Computed values

rubidium iron sulfide Rb<sub>4</sub>Fe<sub>2</sub>S<sub>5</sub> in P-1, (01-1) facet, Rb termination above 2 Rb, from the bulk band edges by DFT-HSE06 → IP 4.22 eV
calcium iridium phosphide CaIr<sub>2</sub>P<sub>2</sub> in P3<sub>2</sub>21, (10-11) facet, P termination above Ir, from the bulk band edges by DFT-HSE06 → IP 4.81 eV
antifluorite Na<sub>2</sub>Te, (111) facet, Na termination above Te, from the bulk band edges by r2SCAN+rVV10 → IP 4.28 eV
chromium fluoride CrF<sub>3</sub> in R-3c, (11-20) facet, 2 F termination above F, from the bulk band edges by r2SCAN+U → IP 8.99 eV
NbS<sub>2</sub>Cl<sub>2</sub> in C2/m, (010) facet, 2 Cl termination above Nb, from the bulk band edges by r2SCAN+rVV10 → IP 6.46 eV
copper gallium aluminum selenide Cu<sub>3</sub>GaAl<sub>2</sub>Se<sub>6</sub> in C2, (111) facet, 3 Cu termination above 3 Se, 3 Cu, 3 Se and Ga<sub>2</sub>Al, from the bulk band edges by DFT-HSE06 → IP 5.69 eV
CO<sub>2</sub> in P4<sub>2</sub>/mnm, (101) facet, O termination above C, from the bulk band edges by r2SCAN+rVV10 → IP 9.01 eV
TlZnPO<sub>4</sub> in P2<sub>1</sub>, (100) facet, Tl termination above O, from the bulk band edges by DFT-r2SCAN → IP 6.37 eV
barium yttrium tungsten oxide Ba<sub>6</sub>Y<sub>2</sub>W<sub>3</sub>O<sub>18</sub> in R-3m, (10-14) facet, Ba termination above O, from the bulk band edges by DFT-r2SCAN → IP 4.72 eV
marcasite LiO<sub>2</sub> in Pnnm, (101) facet, O termination above Li, from the bulk band edges by DFT-HSE06 → IP 6.09 eV
MgHgZn2Se4 in I-42m, (102) surface, ending in MgHgZn2Se4 over MgHgZn2Se4, from the bulk band edges by DFT-HSE06 → IP 6.27 eV
strontium gallium oxide Sr<sub>3</sub>Ga<sub>2</sub>O<sub>6</sub> in I4/mmm, (103) facet, O termination above Sr, from the bulk band edges by DFT-HSE06 → IP 6.04 eV
SrLaMgTaO6 in Pc, (010) surface, ending in O over O and La, from the bulk band edges by DFT-HSE06 → IP 7.45 eV
barium cadmium antimonide Ba<sub>2</sub>Cd<sub>2</sub>Sb<sub>3</sub> in C2/m, (111) facet, Ba termination above Cd, from the bulk band edges by r2SCAN+rVV10 → IP 3.05 eV
BaLaAgTe<sub>2</sub>S in Cmcm, (011) facet, Ag termination above Te, from the bulk band edges by DFT-HSE06 → IP 5.57 eV
SiO<sub>2</sub> in P6<sub>3</sub>22, (21-30) facet, O termination above Si<sub>2</sub>O, O and O, from the bulk band edges by DFT-HSE06 → IP 10.68 eV; vs observed: SiO2 (amorphous): ionisation energy = 9.4 eV
NaSm<sub>3</sub>SiS<sub>7</sub> in P6<sub>3</sub>, (10-10) facet, S termination above S and Sm, from the bulk band edges by DFT-HSE06 (remark: 4f levels left out) → IP 6.50 eV
stannite CoCu₂SiS₄, (001) slab, outermost layer half a plane of Cu, subsurface 2 S, from the bulk band edges by DFT-HSE06 → IP 5.43 eV
CoP2 in P21/c, (100) surface, ending in P over Co, from the bulk band edges by DFT-r2SCAN → IP 5.20 eV
strontium copper arsenide SrCuAs in P6<sub>3</sub>/mmc, (0001) facet, a half layer of Sr termination above CuAs, from the bulk band edges by DFT-HSE06 (remark: The ionisation energy lies outside the usual range, so it may be wrong) → IP 1.57 eV
Cd2TeSe in I-42d, (102) surface, ending in Cd over Cd2Te2Se2, from the bulk band edges by DFT-HSE06 → IP 5.95 eV
La<sub>2</sub>Zr<sub>2</sub>O<sub>7</sub> pyrochlore, (211) facet, a half layer of LaZr termination above 2 O, from the bulk band edges by DFT-r2SCAN → IP 5.67 eV
SrAg2GeF8 in P2/m, (001) surface, ending in half a plane of Ag over F, from the bulk band edges by DFT-r2SCAN → IP 5.19 eV
Cu2InAlSe4 in I-4, (110) surface, ending in CuInSe2 over Se, from the bulk band edges by DFT-r2SCAN → IP 5.16 eV
potassium strontium uranium oxide K<sub>4</sub>SrU<sub>3</sub>O<sub>12</sub> in Im-3m, (100) facet, O termination above SrU<sub>3</sub>O<sub>8</sub>, from the bulk band edges by DFT-HSE06 → IP 6.40 eV
magnesium zinc oxide MgZn<sub>3</sub>O<sub>4</sub> in Cm, (10-1) facet, Zn<sub>2</sub>O<sub>2</sub> termination above MgZnO<sub>2</sub>, from the bulk band edges by DFT-r2SCAN → IP 6.38 eV
P<sub>2</sub>S<sub>7</sub> in P2<sub>1</sub>/c, (100) facet, S termination above S, from the bulk band edges by DFT-HSE06 → IP 6.94 eV
enargite-type Cu<sub>3</sub>PSe<sub>4</sub>, (100) facet, Cu<sub>2</sub>Se<sub>2</sub> termination above CuPSe<sub>2</sub>, from the bulk band edges by DFT-HSE06 → IP 5.98 eV
indium telluride In<sub>2</sub>Te<sub>5</sub> in C2/m, (20-1) facet, Te termination above Te and In, from the bulk band edges by r2SCAN+rVV10 → IP 5.07 eV
2H-GaSb, (10-10) facet, GaSb termination above GaSb, from the bulk band edges by r2SCAN+rVV10 → IP 4.54 eV; vs observed: GaSb (F-43m): ionisation energy = 4.8 eV (photoemission threshold)
AgIn2SbTe2 in I-4m2, (112) surface, ending in InTe over AgSb, from the bulk band edges by r2SCAN+rVV10 → IP 4.88 eV
GdBi<sub>2</sub>O<sub>4</sub>Cl in P4/mmm, (001) facet, a half layer of Cl termination above Bi, from the bulk band edges by DFT-r2SCAN → IP 6.97 eV